Calculated properties

Q: What does GGA-PBEsol give for an isolated Ta adatom on Al(111) under 3% biaxial tensile strain (remark: the same calculation in r2SCAN+rVV10 missed its lab check on metal adatoms)?
A: The adatom adsorption energy E_ads (gas-phase atom as zero, negative if bound) is -5.504 eV.

Q: What does r²SCAN+rVV10 give for an isolated W adatom on Cu(100) with 25% Ni in the top layer (remark: this method missed its lab check on metal adatoms; functionals disagree on its spin; the added element's arrangement is assumed)?
A: The adatom adsorption energy E_ads (gas-phase atom as zero, negative if bound) is -4.150 eV.